Calculated properties

At the DFT (LDA) level, Si substituting for As in Ti4N2AsSb (space group P-6m2) (1 in 4) (remark: doubtful: it includes the strain energy of another functional's geometry) shows a substitution energy of 0.86 eV.
According to optB86b-vdW+SOC, the (001) surface plane of CmAs (space group Fm-3m) (film thickness 5.8 Å) (remark: doubtful) has a vacuum work function of 3.62 eV.